First-principles data

Within r²SCAN+U, sarcopside-type Ni$_{3}$(PO$_{4}$)$_{2}$ (remark: without scattering by spins) is found to have a r2SCAN+U phonon thermal conductivity in the a direction at 300 K from Boltzmann transport theory of 7.31 W m⁻¹ K⁻¹, a lattice contribution to the thermal conductivity along b at 300 K (Peierls–Boltzmann equation, r2SCAN with a Hubbard U correction) of 10.28 W m⁻¹ K⁻¹, a κ$_{L}$ along c at 300 K (r2SCAN+U, phonon BTE) of 7.87 W m⁻¹ K⁻¹, a lattice thermal conductivity along the most conductive direction at 300 K (BTE, r2SCAN+U) of 10.28 W m⁻¹ K⁻¹ and an average κ$_{L}$ at 300 K without isotope scattering (r2SCAN+U, phonon BTE) of 8.55 W m⁻¹ K⁻¹.
Within r²SCAN+U, MnVSbO$_{6}$ (space group Pbcn, orthorhombic) (remark: without scattering by spins) is found to have a r2SCAN+U phonon thermal conductivity in the a direction at 300 K from Boltzmann transport theory of 7.44 W m⁻¹ K⁻¹, a lattice contribution to the thermal conductivity along b at 300 K (Peierls–Boltzmann equation, r2SCAN with a Hubbard U correction) of 4.13 W m⁻¹ K⁻¹, a κ$_{L}$ along c at 300 K (r2SCAN+U, phonon BTE) of 11.12 W m⁻¹ K⁻¹, a lattice thermal conductivity along the most conductive direction at 300 K (BTE, r2SCAN+U) of 11.12 W m⁻¹ K⁻¹ and an average κ$_{L}$ at 300 K without isotope scattering (r2SCAN+U, phonon BTE) of 7.60 W m⁻¹ K⁻¹.
Within r²SCAN+U+rVV10, CaVSi$_{2}$O$_{6}$ (space group C2/c, monoclinic) (remark: without scattering by spins) is found to have a r2SCAN+U phonon thermal conductivity in the a direction at 300 K from Boltzmann transport theory of 8.08 W m⁻¹ K⁻¹, a lattice contribution to the thermal conductivity along b at 300 K (Peierls–Boltzmann equation, r2SCAN with a Hubbard U correction) of 6.96 W m⁻¹ K⁻¹, a κ$_{L}$ along c at 300 K (r2SCAN+U, phonon BTE) of 11.47 W m⁻¹ K⁻¹, an average κ$_{L}$ at 300 K without isotope scattering (r2SCAN+U, phonon BTE) of 8.93 W m⁻¹ K⁻¹ and a lattice thermal conductivity along the most conductive direction at 300 K (BTE, r2SCAN+U) of 11.61 W m⁻¹ K⁻¹.
Within r²SCAN+U, AlMoO3 (space group P21/c) (remark: without scattering by spins) is found to have a r2SCAN+U phonon thermal conductivity in the a direction at 300 K from Boltzmann transport theory of 14.36 W m⁻¹ K⁻¹, a lattice contribution to the thermal conductivity along b at 300 K (Peierls–Boltzmann equation, r2SCAN with a Hubbard U correction) of 11.05 W m⁻¹ K⁻¹, a κ$_{L}$ along c at 300 K (r2SCAN+U, phonon BTE) of 12.99 W m⁻¹ K⁻¹, a lattice thermal conductivity along the most conductive direction at 300 K (BTE, r2SCAN+U) of 14.44 W m⁻¹ K⁻¹ and an average κ$_{L}$ at 300 K without isotope scattering (r2SCAN+U, phonon BTE) of 13.13 W m⁻¹ K⁻¹.
Li$_{5}$Cu$_{6}$(P$_{2}$O$_{7}$)$_{4}$ (space group P$\bar{1}$, triclinic) was studied in r²SCAN+U (remark: without scattering by electrons or spins; metallic, and in good metals electrons carry most of the heat; the lattice part leaves out scattering by electrons, so may be too high), where its r2SCAN+U phonon thermal conductivity in the a direction at 300 K from Boltzmann transport theory equals 1.69 W m⁻¹ K⁻¹, its lattice contribution to the thermal conductivity along b at 300 K (Peierls–Boltzmann equation, r2SCAN with a Hubbard U correction) equals 1.68 W m⁻¹ K⁻¹, its κ$_{L}$ along c at 300 K (r2SCAN+U, phonon BTE) equals 1.16 W m⁻¹ K⁻¹, its lattice thermal conductivity along the most conductive direction at 300 K (BTE, r2SCAN+U) equals 1.73 W m⁻¹ K⁻¹ and its average κ$_{L}$ at 300 K without isotope scattering (r2SCAN+U, phonon BTE) equals 1.49 W m⁻¹ K⁻¹.
Dy2MnPtO6 (space group P21/c) was studied in r²SCAN+U (remark: without scattering by spins), where its r2SCAN+U phonon thermal conductivity in the a direction at 300 K from Boltzmann transport theory equals 2.80 W m⁻¹ K⁻¹, its lattice contribution to the thermal conductivity along b at 300 K (Peierls–Boltzmann equation, r2SCAN with a Hubbard U correction) equals 3.21 W m⁻¹ K⁻¹, its κ$_{L}$ along c at 300 K (r2SCAN+U, phonon BTE) equals 2.60 W m⁻¹ K⁻¹, its lattice thermal conductivity along the most conductive direction at 300 K (BTE, r2SCAN+U) equals 3.21 W m⁻¹ K⁻¹ and its average κ$_{L}$ at 300 K without isotope scattering (r2SCAN+U, phonon BTE) equals 2.85 W m⁻¹ K⁻¹.
CrBr$_{3}$ (space group P6$_{3}$/mcm, hexagonal) was studied in r²SCAN+U+rVV10 (remark: without scattering by spins), where its r2SCAN+U phonon thermal conductivity in the a direction at 300 K from Boltzmann transport theory equals 0.78 W m⁻¹ K⁻¹, its lattice contribution to the thermal conductivity along b at 300 K (Peierls–Boltzmann equation, r2SCAN with a Hubbard U correction) equals 0.78 W m⁻¹ K⁻¹, its κ$_{L}$ along c at 300 K (r2SCAN+U, phonon BTE) equals 15.89 W m⁻¹ K⁻¹, its average κ$_{L}$ at 300 K without isotope scattering (r2SCAN+U, phonon BTE) equals 5.94 W m⁻¹ K⁻¹ and its lattice thermal conductivity along the most conductive direction at 300 K (BTE, r2SCAN+U) equals 15.89 W m⁻¹ K⁻¹.
Co$_{2}$FeO$_{4}$ (space group Imma, orthorhombic) was studied in r²SCAN+U (remark: without scattering by spins), where its r2SCAN+U phonon thermal conductivity in the a direction at 300 K from Boltzmann transport theory equals 32.56 W m⁻¹ K⁻¹, its lattice contribution to the thermal conductivity along b at 300 K (Peierls–Boltzmann equation, r2SCAN with a Hubbard U correction) equals 31.46 W m⁻¹ K⁻¹, its κ$_{L}$ along c at 300 K (r2SCAN+U, phonon BTE) equals 31.10 W m⁻¹ K⁻¹, its lattice thermal conductivity along the most conductive direction at 300 K (BTE, r2SCAN+U) equals 32.56 W m⁻¹ K⁻¹ and its average κ$_{L}$ at 300 K without isotope scattering (r2SCAN+U, phonon BTE) equals 31.77 W m⁻¹ K⁻¹.
Ga$_{2}$VO$_{4}$ (space group Imma, orthorhombic) was studied in r²SCAN+U (remark: without scattering by electrons or spins), where its r2SCAN+U phonon thermal conductivity in the a direction at 300 K from Boltzmann transport theory equals 22.90 W m⁻¹ K⁻¹, its lattice contribution to the thermal conductivity along b at 300 K (Peierls–Boltzmann equation, r2SCAN with a Hubbard U correction) equals 22.98 W m⁻¹ K⁻¹, its κ$_{L}$ along c at 300 K (r2SCAN+U, phonon BTE) equals 25.62 W m⁻¹ K⁻¹, its lattice thermal conductivity along the most conductive direction at 300 K (BTE, r2SCAN+U) equals 25.62 W m⁻¹ K⁻¹ and its average κ$_{L}$ at 300 K without isotope scattering (r2SCAN+U, phonon BTE) equals 24.04 W m⁻¹ K⁻¹.
Within r²SCAN+U, CrF3 (space group R-3c) (remark: without scattering by spins) is found to have a r2SCAN+U phonon thermal conductivity in the a direction at 300 K from Boltzmann transport theory of 15.73 W m⁻¹ K⁻¹, a lattice contribution to the thermal conductivity along b at 300 K (Peierls–Boltzmann equation, r2SCAN with a Hubbard U correction) of 15.73 W m⁻¹ K⁻¹, a κ$_{L}$ along c at 300 K (r2SCAN+U, phonon BTE) of 26.50 W m⁻¹ K⁻¹, a lattice thermal conductivity along the most conductive direction at 300 K (BTE, r2SCAN+U) of 26.50 W m⁻¹ K⁻¹ and an average κ$_{L}$ at 300 K without isotope scattering (r2SCAN+U, phonon BTE) of 19.36 W m⁻¹ K⁻¹.
Within r²SCAN+U, NaNi$_{2}$IO$_{6}$ (space group R3, rhombohedral) (remark: without scattering by spins) is found to have a r2SCAN+U phonon thermal conductivity in the a direction at 300 K from Boltzmann transport theory of 7.26 W m⁻¹ K⁻¹, a lattice contribution to the thermal conductivity along b at 300 K (Peierls–Boltzmann equation, r2SCAN with a Hubbard U correction) of 7.26 W m⁻¹ K⁻¹, a κ$_{L}$ along c at 300 K (r2SCAN+U, phonon BTE) of 6.19 W m⁻¹ K⁻¹, a lattice thermal conductivity along the most conductive direction at 300 K (BTE, r2SCAN+U) of 7.26 W m⁻¹ K⁻¹ and an average κ$_{L}$ at 300 K without isotope scattering (r2SCAN+U, phonon BTE) of 6.93 W m⁻¹ K⁻¹.
Li5VSi2O8 (space group C2) was studied in r²SCAN+U (remark: without scattering by spins), where its r2SCAN+U phonon thermal conductivity in the a direction at 300 K from Boltzmann transport theory equals 5.08 W m⁻¹ K⁻¹, its lattice contribution to the thermal conductivity along b at 300 K (Peierls–Boltzmann equation, r2SCAN with a Hubbard U correction) equals 4.95 W m⁻¹ K⁻¹, its κ$_{L}$ along c at 300 K (r2SCAN+U, phonon BTE) equals 5.78 W m⁻¹ K⁻¹, its lattice thermal conductivity along the most conductive direction at 300 K (BTE, r2SCAN+U) equals 5.80 W m⁻¹ K⁻¹ and its average κ$_{L}$ at 300 K without isotope scattering (r2SCAN+U, phonon BTE) equals 5.30 W m⁻¹ K⁻¹.
Within r²SCAN+U, BaCu$_{2}$O$_{3}$ (space group Cmmm, orthorhombic) (remark: without scattering by spins) is found to have a r2SCAN+U phonon thermal conductivity in the a direction at 300 K from Boltzmann transport theory of 9.15 W m⁻¹ K⁻¹, a lattice contribution to the thermal conductivity along b at 300 K (Peierls–Boltzmann equation, r2SCAN with a Hubbard U correction) of 7.44 W m⁻¹ K⁻¹, a κ$_{L}$ along c at 300 K (r2SCAN+U, phonon BTE) of 3.73 W m⁻¹ K⁻¹, a lattice thermal conductivity along the most conductive direction at 300 K (BTE, r2SCAN+U) of 9.15 W m⁻¹ K⁻¹ and an average κ$_{L}$ at 300 K without isotope scattering (r2SCAN+U, phonon BTE) of 6.81 W m⁻¹ K⁻¹.
Within r²SCAN+U+rVV10, TiCl2F (space group Immm) (remark: without scattering by spins) is found to have a r2SCAN+U phonon thermal conductivity in the a direction at 300 K from Boltzmann transport theory of 10.78 W m⁻¹ K⁻¹, a lattice contribution to the thermal conductivity along b at 300 K (Peierls–Boltzmann equation, r2SCAN with a Hubbard U correction) of 12.07 W m⁻¹ K⁻¹, a κ$_{L}$ along c at 300 K (r2SCAN+U, phonon BTE) of 1.07 W m⁻¹ K⁻¹, an average κ$_{L}$ at 300 K without isotope scattering (r2SCAN+U, phonon BTE) of 8.11 W m⁻¹ K⁻¹ and a lattice thermal conductivity along the most conductive direction at 300 K (BTE, r2SCAN+U) of 12.07 W m⁻¹ K⁻¹.
Within r²SCAN+U+rVV10, ScCrCl$_{6}$ (space group P$\bar{3}$1c, trigonal) (remark: without scattering by spins) is found to have a r2SCAN+U phonon thermal conductivity in the a direction at 300 K from Boltzmann transport theory of 4.74 W m⁻¹ K⁻¹, a lattice contribution to the thermal conductivity along b at 300 K (Peierls–Boltzmann equation, r2SCAN with a Hubbard U correction) of 4.74 W m⁻¹ K⁻¹, a κ$_{L}$ along c at 300 K (r2SCAN+U, phonon BTE) of 0.87 W m⁻¹ K⁻¹, an average κ$_{L}$ at 300 K without isotope scattering (r2SCAN+U, phonon BTE) of 3.50 W m⁻¹ K⁻¹ and a largest principal value of the r2SCAN+U+vdW lattice thermal conductivity tensor at 300 K of 4.74 W m⁻¹ K⁻¹.
CsCu$_{3}$O$_{2}$ (space group P$\bar{3}$m1, trigonal) was studied in r²SCAN+U, where its r2SCAN+U phonon thermal conductivity in the a direction at 300 K from Boltzmann transport theory equals 1.66 W m⁻¹ K⁻¹, its lattice contribution to the thermal conductivity along b at 300 K (Peierls–Boltzmann equation, r2SCAN with a Hubbard U correction) equals 1.66 W m⁻¹ K⁻¹, its κ$_{L}$ along c at 300 K (r2SCAN+U, phonon BTE) equals 0.50 W m⁻¹ K⁻¹, its lattice thermal conductivity along the most conductive direction at 300 K (BTE, r2SCAN+U) equals 1.66 W m⁻¹ K⁻¹, its phonon mean free path at 50% cumulative lattice thermal conductivity at 300 K (BTE, r2SCAN+U) equals 3.2 nm and its average κ$_{L}$ at 300 K without isotope scattering (r2SCAN+U, phonon BTE) equals 1.29 W m⁻¹ K⁻¹.
KV(HPO$_{4}$)(PO$_{4}$) (space group Pc, monoclinic) was studied in r²SCAN+U (remark: without scattering by spins), where its r2SCAN+U phonon thermal conductivity in the a direction at 300 K from Boltzmann transport theory equals 1.44 W m⁻¹ K⁻¹, its lattice contribution to the thermal conductivity along b at 300 K (Peierls–Boltzmann equation, r2SCAN with a Hubbard U correction) equals 0.77 W m⁻¹ K⁻¹, its κ$_{L}$ along c at 300 K (r2SCAN+U, phonon BTE) equals 0.93 W m⁻¹ K⁻¹, its lattice thermal conductivity along the most conductive direction at 300 K (BTE, r2SCAN+U) equals 1.48 W m⁻¹ K⁻¹ and its average κ$_{L}$ at 300 K without isotope scattering (r2SCAN+U, phonon BTE) equals 1.06 W m⁻¹ K⁻¹.
Within r²SCAN+U, MgNi2F6 (space group P-31m) (remark: without scattering by spins) is found to have a r2SCAN+U phonon thermal conductivity in the a direction at 300 K from Boltzmann transport theory of 11.93 W m⁻¹ K⁻¹, a lattice contribution to the thermal conductivity along b at 300 K (Peierls–Boltzmann equation, r2SCAN with a Hubbard U correction) of 11.93 W m⁻¹ K⁻¹, a κ$_{L}$ along c at 300 K (r2SCAN+U, phonon BTE) of 9.64 W m⁻¹ K⁻¹, a lattice thermal conductivity along the most conductive direction at 300 K (BTE, r2SCAN+U) of 11.93 W m⁻¹ K⁻¹ and an average κ$_{L}$ at 300 K without isotope scattering (r2SCAN+U, phonon BTE) of 11.34 W m⁻¹ K⁻¹.
Within r²SCAN+U, CrP$_{2}$O$_{7}$ (space group P2$_{1}$, monoclinic) (remark: without scattering by spins) is found to have a r2SCAN+U phonon thermal conductivity in the a direction at 300 K from Boltzmann transport theory of 5.55 W m⁻¹ K⁻¹, a lattice contribution to the thermal conductivity along b at 300 K (Peierls–Boltzmann equation, r2SCAN with a Hubbard U correction) of 2.98 W m⁻¹ K⁻¹, a κ$_{L}$ along c at 300 K (r2SCAN+U, phonon BTE) of 3.68 W m⁻¹ K⁻¹, a lattice thermal conductivity along the most conductive direction at 300 K (BTE, r2SCAN+U) of 5.69 W m⁻¹ K⁻¹ and an average κ$_{L}$ at 300 K without isotope scattering (r2SCAN+U, phonon BTE) of 3.91 W m⁻¹ K⁻¹.
MgMo2O4 (space group Fd-3m) was studied in r²SCAN+U (remark: without scattering by spins), where its r2SCAN+U phonon thermal conductivity in the a direction at 300 K from Boltzmann transport theory equals 30.79 W m⁻¹ K⁻¹, its lattice contribution to the thermal conductivity along b at 300 K (Peierls–Boltzmann equation, r2SCAN with a Hubbard U correction) equals 30.79 W m⁻¹ K⁻¹, its κ$_{L}$ along c at 300 K (r2SCAN+U, phonon BTE) equals 30.79 W m⁻¹ K⁻¹, its lattice thermal conductivity along the most conductive direction at 300 K (BTE, r2SCAN+U) equals 30.79 W m⁻¹ K⁻¹ and its average κ$_{L}$ at 300 K without isotope scattering (r2SCAN+U, phonon BTE) equals 33.30 W m⁻¹ K⁻¹.
Y$_{3}$CoO$_{6}$ (space group Cmc2$_{1}$, orthorhombic) was studied in r²SCAN+U (remark: without scattering by spins), where its r2SCAN+U phonon thermal conductivity in the a direction at 300 K from Boltzmann transport theory equals 3.27 W m⁻¹ K⁻¹, its lattice contribution to the thermal conductivity along b at 300 K (Peierls–Boltzmann equation, r2SCAN with a Hubbard U correction) equals 2.96 W m⁻¹ K⁻¹, its κ$_{L}$ along c at 300 K (r2SCAN+U, phonon BTE) equals 5.11 W m⁻¹ K⁻¹, its lattice thermal conductivity along the most conductive direction at 300 K (BTE, r2SCAN+U) equals 5.11 W m⁻¹ K⁻¹ and its average κ$_{L}$ at 300 K without isotope scattering (r2SCAN+U, phonon BTE) equals 3.78 W m⁻¹ K⁻¹.
Within r²SCAN+U, MgMo2O5 (space group Cmcm) (remark: without scattering by spins) is found to have a r2SCAN+U phonon thermal conductivity in the a direction at 300 K from Boltzmann transport theory of 7.71 W m⁻¹ K⁻¹, a lattice contribution to the thermal conductivity along b at 300 K (Peierls–Boltzmann equation, r2SCAN with a Hubbard U correction) of 6.06 W m⁻¹ K⁻¹, a κ$_{L}$ along c at 300 K (r2SCAN+U, phonon BTE) of 6.76 W m⁻¹ K⁻¹, a lattice thermal conductivity along the most conductive direction at 300 K (BTE, r2SCAN+U) of 7.71 W m⁻¹ K⁻¹ and an average κ$_{L}$ at 300 K without isotope scattering (r2SCAN+U, phonon BTE) of 6.91 W m⁻¹ K⁻¹.
MgCrF$_{6}$ (space group R$\bar{3}$, rhombohedral) was studied in r²SCAN+U (remark: without scattering by spins), where its r2SCAN+U phonon thermal conductivity in the a direction at 300 K from Boltzmann transport theory equals 5.84 W m⁻¹ K⁻¹, its lattice contribution to the thermal conductivity along b at 300 K (Peierls–Boltzmann equation, r2SCAN with a Hubbard U correction) equals 5.84 W m⁻¹ K⁻¹, its κ$_{L}$ along c at 300 K (r2SCAN+U, phonon BTE) equals 7.92 W m⁻¹ K⁻¹, its lattice thermal conductivity along the most conductive direction at 300 K (BTE, r2SCAN+U) equals 7.92 W m⁻¹ K⁻¹ and its average κ$_{L}$ at 300 K without isotope scattering (r2SCAN+U, phonon BTE) equals 6.55 W m⁻¹ K⁻¹.
Within r²SCAN+U, Bi2CuFeO6 (space group R3) (remark: without scattering by spins) is found to have a r2SCAN+U phonon thermal conductivity in the a direction at 300 K from Boltzmann transport theory of 3.95 W m⁻¹ K⁻¹, a lattice contribution to the thermal conductivity along b at 300 K (Peierls–Boltzmann equation, r2SCAN with a Hubbard U correction) of 3.95 W m⁻¹ K⁻¹, a κ$_{L}$ along c at 300 K (r2SCAN+U, phonon BTE) of 3.21 W m⁻¹ K⁻¹, a lattice thermal conductivity along the most conductive direction at 300 K (BTE, r2SCAN+U) of 3.95 W m⁻¹ K⁻¹ and an average κ$_{L}$ at 300 K without isotope scattering (r2SCAN+U, phonon BTE) of 3.70 W m⁻¹ K⁻¹.